{"formula": "Ba₃BN₃", "sg": "P4/mmm, tetragonal", "xc": "r²SCAN", "mass density [g/cm3]": 5.23, "decomposition energy ΔE_d (compound minus competing phases) [meV per atom]": 8, "cohesive energy [eV per atom]": 4.81}
{"formula": "Pd₅Se₄", "sg": "P2₁/c, monoclinic", "xc": "r²SCAN", "volume per atom [Å3/atom]": 19}
{"formula": "Cu3Au-type Pt₃Mn(111)", "xc": "r²SCAN", "r²SCAN adsorption energy E_ads of molecularly adsorbed H₂S [eV]": -0.40}
{"formula": "LiGeSeS", "sg": "C2/m", "xc": "r2SCAN+D4", "shear elastic modulus [GPa]": 11, "E [GPa]": 29}
{"formula": "NbRb₃TeS₃", "sg": "F4̄3m, cubic", "xc": "r2SCAN+rVV10", "calculated energy band gap [eV]": 1.9}
{"formula": "Pt7Al", "sg": "P4/mbm", "xc": "r²SCAN", "E_f [eV per atom]": -0.4}
{"formula": "CuTiO₃ (copper titanate)", "sg": "P1̄, triclinic", "case": "start: r²SCAN", "xc": "spin-polarised G0W0@r2SCAN", "lowest empty d level relative to the conduction band minimum (G0W0 on top of r²SCAN) [eV]": 0.00}
{"formula": "Ti₃Y₂Rb₂O₁₀", "sg": "P2₁/c, monoclinic", "xc": "r²SCAN", "volume per atom [Å3/atom]": 13}
{"formula": "Ti₇Cl₁₆", "sg": "P2₁/c, monoclinic", "xc": "r2SCAN+U", "E_f [eV per atom]": -1.9}
{"formula": "Li5Mo7N12", "sg": "Cmc21", "xc": "r²SCAN", "E_f [eV per atom]": -0.8}
{"formula": "Cr₃Al₂N₆", "sg": "P6₃22, hexagonal", "xc": "r²SCAN", "E_f [eV per atom]": -0.8}
{"formula": "RaB₂O₄", "sg": "C2/m, monoclinic", "xc": "r2SCAN+rVV10", "magnetization M [μB per atom]": 0.0}
{"formula": "SnCa₄O₂", "sg": "Pnma, orthorhombic", "xc": "r²SCAN", "shear elastic modulus [GPa]": 21, "E [GPa]": 54}
{"formula": "Al₂HgTeSe₃", "sg": "P1, triclinic", "xc": "r2SCAN+rVV10", "magnetization M [μB per atom]": 0.0}
{"formula": "Pd3PtInAl", "sg": "Pmn21", "case": "(103) surface", "xc": "r2SCAN+rVV10", "surface energy per unit area [J/m2]": 1.7}
{"formula": "VTi₂C₃", "sg": "P6₃/mmc, hexagonal", "xc": "GGA-PBEsol", "bulk elastic modulus [GPa]": 287}